{"formula": "cobalt monosilicide", "sg": "P213", "case": "sulfur interstitial migration", "xc": "r²SCAN+rVV10 on rescaled r²SCAN geometries", "remark": "not checked against measurements; the small cell strains the interstitial, raising its energy; the small cell strains the saddle, raising its energy", "migration barrier for 3D diffusion without ZPE correction [eV]": 0.42, "activation energy for three-dimensional migration including r2SCAN zero-point energy [eV]": 0.40}
{"formula": "elemental iron", "sg": "Im-3m", "case": "boron interstitial migration, ferromagnetically ordered", "xc": "RPBE", "remark": "this method missed its lab check on diffusivities", "migration barrier for 3D diffusion without ZPE correction [eV]": 0.68, "ZPE-corrected migration barrier for 3D diffusion [eV]": 0.64}
{"formula": "ditantalum carbide", "sg": "P-3m1", "case": "oxygen interstitial migration", "xc": "PBEsol on rescaled r²SCAN geometries", "remark": "not checked against measurements", "migration barrier for 3D diffusion without ZPE correction [eV]": 4.48, "activation energy for three-dimensional migration including r2SCAN zero-point energy [eV]": 4.46}
{"formula": "Ti2CN", "sg": "I41/amd", "case": "B migration by the interstitial mechanism", "xc": "RPBE on rescaled r²SCAN geometries", "remark": "not checked against measurements", "migration barrier for 3D diffusion without ZPE correction [eV]": 1.20, "activation energy for three-dimensional migration including r2SCAN zero-point energy [eV]": 1.19}
{"formula": "tantalum metal", "sg": "P42/mnm", "case": "carbon interstitial migration", "xc": "r²SCAN", "remark": "this method missed its lab check on diffusivities", "migration barrier for 3D diffusion without ZPE correction [eV]": 1.07, "ZPE-corrected migration barrier for 3D diffusion [eV]": 1.04}
{"formula": "titanium monoaluminide", "sg": "P4/mmm", "case": "helium interstitial migration", "xc": "RPBE on rescaled r²SCAN geometries", "remark": "not checked against measurements; run without spin, though r2SCAN would give the crystal moments", "migration barrier for 3D diffusion without ZPE correction [eV]": 0.30, "activation energy for three-dimensional migration including r2SCAN zero-point energy [eV]": 0.28}
{"formula": "RhSi", "sg": "Pnma", "case": "S migration by the interstitial mechanism, on the way S takes a site of Si and pushes that atom out", "xc": "r²SCAN+rVV10 on rescaled r²SCAN geometries", "remark": "not checked against measurements", "migration barrier for 3D diffusion without ZPE correction [eV]": 1.46, "activation energy for three-dimensional migration including r2SCAN zero-point energy [eV]": 1.42}
{"formula": "tungsten mononitride", "sg": "Pm-3m", "case": "bromine interstitial migration, host N pushed off its site and replaced by Br in the relaxed initial state", "xc": "r²SCAN", "remark": "not checked against measurements; the lowest interstitial has a host atom off its site, which may take a high barrier to reach; in the undisturbed crystal it would dissolve less, bind to vacancies much more strongly and perhaps move faster; the small cell strains the interstitial, raising its energy; a lower path may have been missed", "migration barrier for 3D diffusion without ZPE correction [eV]": 5.17, "ZPE-corrected migration barrier for 3D diffusion [eV]": 5.15}
{"formula": "niobium trialuminide", "sg": "I4/mmm", "case": "helium interstitial migration", "xc": "r²SCAN+rVV10 on rescaled r²SCAN geometries", "remark": "not checked against measurements; one hop wasn't confirmed by a DFT saddle, so a barrier may be higher", "migration barrier for 3D diffusion without ZPE correction [eV]": 1.33, "activation energy for three-dimensional migration including r2SCAN zero-point energy [eV]": 1.32}
{"formula": "platinum dialuminide", "sg": "Fm-3m", "case": "bromine interstitial migration, host Pt pushed off its site and replaced by Br in the relaxed initial state", "xc": "r²SCAN", "remark": "not checked against measurements; the lowest interstitial has a host atom off its site, which may take a high barrier to reach; in the undisturbed crystal it would dissolve less, bind to vacancies much more strongly and perhaps move faster; reaching this path from the most stable site may cost more", "migration barrier for 3D diffusion without ZPE correction [eV]": 2.71, "ZPE-corrected migration barrier for 3D diffusion [eV]": 2.71}
{"formula": "Ti2AlC", "sg": "P63/mmc", "case": "chlorine interstitial migration", "xc": "r²SCAN+rVV10 on rescaled r²SCAN geometries", "remark": "not checked against measurements; a lower path may have been missed", "migration barrier for 3D diffusion without ZPE correction [eV]": 5.09, "activation energy for three-dimensional migration including r2SCAN zero-point energy [eV]": 5.09}
{"formula": "V2N", "sg": "P-31m", "case": "F migration by the interstitial mechanism", "xc": "RPBE on rescaled r²SCAN geometries", "remark": "not checked against measurements; reaching this path from the most stable site may cost more", "migration barrier for 3D diffusion without ZPE correction [eV]": 1.85, "activation energy for three-dimensional migration including r2SCAN zero-point energy [eV]": 1.87}
{"formula": "TaB2", "sg": "P6/mmm", "case": "F migration by the interstitial mechanism", "xc": "PBEsol on rescaled r²SCAN geometries", "remark": "not checked against measurements; the real crystal is probably full of vacancies, unlike this ideal one", "migration barrier for 3D diffusion without ZPE correction [eV]": 1.24, "activation energy for three-dimensional migration including r2SCAN zero-point energy [eV]": 1.22}
{"formula": "OsAl", "sg": "Pm-3m", "case": "I migration by the interstitial mechanism, at rest I takes a site of Al and pushes that atom out", "xc": "PBEsol on rescaled r²SCAN geometries", "remark": "not checked against measurements; the lowest interstitial has a host atom off its site, which may take a high barrier to reach; the small cell strains the interstitial, raising its energy; the small cell strains the saddle, raising its energy; reaching this path from the most stable site may cost more", "migration barrier for 3D diffusion without ZPE correction [eV]": 1.22, "activation energy for three-dimensional migration including r2SCAN zero-point energy [eV]": 1.21}
{"formula": "dititanium nitride", "sg": "P42/mnm", "case": "sulfur interstitial migration, host N pushed off its site and replaced by S in the relaxed initial state", "xc": "RPBE on rescaled r²SCAN geometries", "remark": "not checked against measurements; the lowest interstitial has a host atom off its site, which may take a high barrier to reach; in the undisturbed crystal it would dissolve less, bind to vacancies more strongly and perhaps move faster; reaching this path from the most stable site may cost more", "migration barrier for 3D diffusion without ZPE correction [eV]": 2.59, "activation energy for three-dimensional migration including r2SCAN zero-point energy [eV]": 2.57}
{"formula": "tungsten silicide", "sg": "I4/mmm", "case": "chlorine interstitial migration", "xc": "PBEsol on rescaled r²SCAN geometries", "remark": "not checked against measurements", "migration barrier for 3D diffusion without ZPE correction [eV]": 2.02, "activation energy for three-dimensional migration including r2SCAN zero-point energy [eV]": 1.99}
{"formula": "nickel disilicide", "sg": "Fm-3m", "case": "helium interstitial migration, via a kick-out step in which He replaces a lattice Si atom", "xc": "r²SCAN+rVV10 on rescaled r²SCAN geometries", "remark": "not checked against measurements; a lower path may have been missed", "migration barrier for 3D diffusion without ZPE correction [eV]": 3.45, "activation energy for three-dimensional migration including r2SCAN zero-point energy [eV]": 3.41}